First-principles data

| compound | case | functional | result |
|---|---|---|---|
| the transition state for diffusion of N into the Al-terminated Al3Ti(110) surface | 1.4 N atoms/nm², between its most stable site on the surface and that up to 2.15 Å deep | rev-vdW-DF2 | frequency ν of the softer of the two N vibrations perpendicular to the diffusion path, host held fixed 444 cm⁻¹; N local vibrational mode (LVM) frequency, higher of two normal to the migration path, host frozen 597 cm⁻¹ |
| nitrogen interstitial in the subsurface region of Nb(110) | 1.6 N atoms/nm², most stable site 2.15 to 4.3 Å deep | rev-vdW-DF2 | lowest of the three vibrational frequencies of N (host atoms fixed) 459 cm⁻¹; N local vibrational mode (LVM) frequency, middle of three, host frozen 472 cm⁻¹; frequency ν of the stiffest of the three localized N modes with the host held fixed 701 cm⁻¹ |